tetragonal Hf5ZrOs4 (P4/mmm) by r2SCAN meta-GGA => average volume per atom 18 Å^3/atom